Calculated properties

At the rev-vdW-DF2 level, ScBN<sub>2</sub> (#156) (on the lattice of AlBN2) shows a mean distance to the closest neighbouring atom of 1.755 Å and a mean distance between the Sc site and its first-shell neighbors of 1.929 Å.

According to PBEsol, AuSbV<sub>2</sub>O<sub>7</sub> (#5) (+3% biaxial strain in the (001) plane, other dimensions held) has a mean distance to the closest neighbouring atom of 1.767 Å, a distance from gold to the closest atom in its first coordination shell of 2.016 Å and a maximum distance from Au to its first-shell neighbors of 2.016 Å.

According to PBEsol, ordered InP<sub>0.875</sub>As<sub>0.125</sub> (#42) (+2% biaxial strain in the (001) plane, other dimensions held) has a mean distance to the closest neighbouring atom of 2.584 Å, a distance from indium to the closest atom in its first coordination shell of 2.577 Å and a maximum distance from In to its first-shell neighbors of 2.655 Å.

At the r2SCAN level, In<sub>2</sub>Ge<sub>2</sub>O<sub>7</sub> (#227) (+3.6% biaxial strain in the (001) plane, other dimensions held) shows a mean distance to the closest neighbouring atom of 1.991 Å, a distance from indium to the closest atom in its first coordination shell of 2.163 Å and a maximum distance from In to its first-shell neighbors of 2.163 Å.

At the PBE level, a freestanding sheet of NbTe<sub>2</sub> shows a mean distance to the closest neighbouring atom of 2.808 Å, a distance between the outermost atomic planes of 3.708 Å, a lattice constant a of 3.653 Å and an avg. NN distance at the Nb site (6 neighbors) of 2.808 Å.

According to PBE, Ta12Pt2AgAl (P2/m) (on the lattice of Mo12Pt2AgAl) has a mean distance to the closest neighbouring atom of 2.568 Å and an avg. NN distance at the Ta site (14 neighbors) of 2.912 Å.

At the PBE level, ordered Hf<sub>0.5</sub>Zr<sub>0.25</sub>Ti<sub>0.25</sub>O<sub>2</sub> (#111) (+1.6% uniaxial strain along [100], other dimensions held) shows a mean distance to the closest neighbouring atom of 2.007 Å, a distance from zirconium to the closest atom in its first coordination shell of 2.114 Å and a maximum distance from Zr to its first-shell neighbors of 2.370 Å.

According to PBEsol, ordered GaP<sub>0.5</sub>As<sub>0.5</sub> (#8) (+1.6% uniaxial strain along [001], other dimensions held) has a mean distance to the closest neighbouring atom of 2.391 Å, a distance from gallium to the closest atom in its first coordination shell of 2.354 Å and a maximum distance from Ga to its first-shell neighbors of 2.467 Å.

At the r2SCAN level, CaIn2Si2 (P4mm) (+2% biaxial strain in the (001) plane, other dimensions held) shows a mean distance to the closest neighbouring atom of 2.809 Å, a distance from silicon to the closest atom in its first coordination shell of 2.715 Å and a maximum distance from Si to its first-shell neighbors of 3.278 Å.

According to r2SCAN, LuBa2Cu3O6 (P4/mmm) (+2.4% uniaxial strain along [001], other dimensions held) has a mean distance to the closest neighbouring atom of 2.074 Å, a distance from copper to the closest atom in its first coordination shell of 1.812 Å and a maximum distance from Cu to its first-shell neighbors of 1.922 Å.

At the PBE level, Ag2CuSn (P21/m) (+2.4% biaxial strain in the (001) plane, other dimensions held) shows a mean distance to the closest neighbouring atom of 2.835 Å, a distance from tin to the closest atom in its first coordination shell of 2.787 Å and a maximum distance from Sn to its first-shell neighbors of 3.275 Å.

At the PBE level, a freestanding sheet of MnCl<sub>3</sub> shows a mean distance to the closest neighbouring atom of 2.388 Å, a distance between the outermost atomic planes of 2.720 Å, a lattice constant a of 6.203 Å and an avg. NN distance at the Mn site (6 neighbors) of 2.388 Å.

According to PBEsol, InCuGa<sub>2</sub>O<sub>4</sub> (#187) (+3.38% shear strain between [0001] and [11-20]) has a mean distance to the closest neighbouring atom of 1.971 Å, a distance from oxygen to the closest atom in its first coordination shell of 1.844 Å and a maximum distance from O to its first-shell neighbors of 2.257 Å.

According to PBE, PbSi<sub>3</sub>Ge<sub>4</sub> (#38) (+2.25% shear strain between [001] and [010]) has a mean distance to the closest neighbouring atom of 2.460 Å, a distance from silicon to the closest atom in its first coordination shell of 2.390 Å and a maximum distance from Si to its first-shell neighbors of 2.557 Å.

According to r2SCAN, AgCuIn (#107) (+1% uniaxial strain along [001], other dimensions held) has a mean distance to the closest neighbouring atom of 2.737 Å, a distance from indium to the closest atom in its first coordination shell of 2.780 Å and a maximum distance from In to its first-shell neighbors of 3.279 Å.

According to PBEsol, MgFe2O4 (I41/amd) (+2.4% biaxial strain in the (100) plane, other dimensions held) has a mean distance to the closest neighbouring atom of 2.010 Å, a distance from iron to the closest atom in its first coordination shell of 2.006 Å and a maximum distance from Fe to its first-shell neighbors of 2.097 Å.